Calculated properties

HSE06+D3 run on triclinic C12H10P2Te2 (space group P1, no. 1) finished: calculated band-gap energy = 1.78 eV
vdW-DF3-opt2 run on tetragonal Ag3BiSe4 (space group I-42m, no. 121) finished: calculated band-gap energy = 0.00 eV
r²SCAN0 run on orthorhombic F (space group Fmmm, no. 69) finished: calculated band-gap energy = 7.38 eV
DFT-r2SCAN run on monoclinic AgS (space group C2/c, no. 15) (remark: doubtful: two programs disagree under PBEsol) finished: calculated band-gap energy = 0.00 eV
DFT-HSE06 run on monoclinic CuAg5As2S8 (space group C2, no. 5), at 2 GPa finished: calculated band-gap energy = 1.68 eV
DFT-PBEsol run on orthorhombic InCrFBrCl (space group Pmm2, no. 25), spins alternating (001) planes finished: calculated band-gap energy = 0.00 eV
LDA+SOC run on tetragonal WCo7 (space group I4/mmm, no. 139) finished: calculated band-gap energy = 0.00 eV
DFT (LDA) run on rock-salt InSb (space group Fm-3m) finished: calculated band-gap energy = 0.00 eV [expt.: InSb (zincblende, F-43m): band gap 0.17 eV (300 K)]
PBEsol+DMFT run on trigonal Cs2NiTeO6 (space group P-3m1, no. 164), at 8 GPa finished: calculated band-gap energy = 1.92 eV
optB86b-vdW run on tetragonal Fe4GaAl5 (space group P4/mmm, no. 123), spins ferromagnetic finished: calculated band-gap energy = 0.00 eV
TPSS run on tetragonal GaScB2N4 (space group I-4m2, no. 119) finished: calculated band-gap energy = 0.53 eV
DFT-HSE06 run on trigonal Pb5ZnSe3Te3 (space group P3m1, no. 156) finished: calculated band-gap energy = 0.87 eV
HSEsol run on orthorhombic VC (space group Cmcm, no. 63) finished: calculated band-gap energy = 0.00 eV [expt.: VC (NaCl type, Fm-3m): band gap 0 eV (a metal, no gap)]
DFT (LDA) run on monoclinic Ti4CoNiAl5 (space group Pm, no. 6), -2% biaxial strain in the (010) plane finished: calculated band-gap energy = 0.00 eV
BEEF-vdW run on orthorhombic Ba3SrGe2O8 (space group Amm2, no. 38), +1.5% shear strain between [100] and [010] finished: calculated band-gap energy = 2.25 eV
DFT-r2SCAN run on cubic Fe4Ni8In3Ga (space group Pm-3m, no. 221) finished: calculated band-gap energy = 0.00 eV
DFT-r2SCAN run on hexagonal BaLiP (space group P6_3/mmc, no. 194) finished: calculated band-gap energy = 1.38 eV
r²SCAN0 run on CaTiIrGa (space group F-43m) finished: calculated band-gap energy = 2.07 eV
DFT-HSE06 run on Bi2GaS4Cl (space group C2/m), at 1.5 GPa finished: calculated band-gap energy = 2.27 eV
HISS run on tetragonal YRuPO (space group P4/nmm, no. 129), +0.5% biaxial strain in the (001) plane finished: calculated band-gap energy = 0.00 eV
DFT-PBEsol run on orthorhombic W2Pd2AgAu (space group Imma, no. 74), at 12 GPa finished: calculated band-gap energy = 0.00 eV
optB88-vdW run on orthorhombic MoPtCo (space group Cmmm, no. 65) finished: calculated band-gap energy = 0.00 eV
DFT-HSE06 run on orthorhombic Li3AuI4 (space group Amm2, no. 38), on the lattice of Li3AgI4 finished: calculated band-gap energy = 2.70 eV
HISS run on trigonal TiMoReS6 (space group P3m1, no. 156), at 1 GPa finished: calculated band-gap energy = 0.00 eV